DFT results

otherwise hydrogen-covered (110) surface of silicon, reaction SiF4(g) → SiF3* + F* (dissociative adsorption) at two bonded surface atoms (bare Si and bare Si), 1.25 nm² cell; HSE06-D3(BJ)//r2SCAN+rVV10 with a ωB97M-V cluster correction (remark: r2SCAN+rVV10 missed its lab check on barriers); forward barrier from the adsorbed state: 0.47 eV; energy of the activated complex with the isolated reactants taken as zero: 0.19 eV; reverse barrier: 2.11 eV; overall E_a (max. rise from any state to a later state): 0.47 eV
methylated a-SiO2 slab modeling SiOCH, bearing 2.8 Si-CH3 groups and 1.4 OH groups per nm², reaction APTES → C9H22NO3Si* + H* (by N-H scission, opening one of the surface's Si-O bonds; APTES = (3-aminopropyl)triethoxysilane), 1.45 nm² cell; HSE06-D3(BJ)//r2SCAN+rVV10 (remark: r2SCAN+rVV10 missed its lab check on barriers; one patch of a glass that a learned potential made; the slab may have a lower form); activation energy E_a referenced to the adsorbed state: 1.33 eV; transition-state level, with the zero of energy at the separated reactants: -0.22 eV